At the DFT (r2SCAN) level, Zn3BeS4 in P-43m shows a largest longitudinal e of 0.07 C/m², a largest longitudinal d of 0.6 pC/N, a largest shear d of 1.0 pC/N, a size of hydrostatic d of 0.0 pC/N, a largest longitudinal g of 8.0 mV m/N and a largest thickness coupling k2 of 0.0 %.